DFT results

alpha-lithium aluminum oxide, under biaxial strain of +1.5% in the (0001) plane, other dimensions fixed; HSE06@PBE; calculated direct band gap 7.998 eV
Co3NiSi4 [R3, rhombohedral], -3% (0001) biaxial strain; GFN1-xTB (tight binding); strain energy per atom 15.90 meV atom⁻¹; ⟨σ∥⟩ (tension positive) -7.280 GPa
FePd (iron palladium) [R-3m, rhombohedral], magnetic moments reversed on every other (11-20) plane; DFT (PBEsol); net spin moment 0.00 μ_B/atom; vs measured: FePd (disordered fcc, Fm-3m): saturation moment per atom 1.5 μB (298 K, atomically disordered)
CoPtIr2Si4 [Pm, monoclinic]; DFT (PBE); theoretical density 11.06 g/cm³; mean distance to the closest neighbouring atom 2.371 angstrom; unit-cell edge length a 5.423 angstrom; lattice constant b 3.383 angstrom; lattice constant c 6.142 angstrom; lattice angle β of the conventional cell 90.11 degrees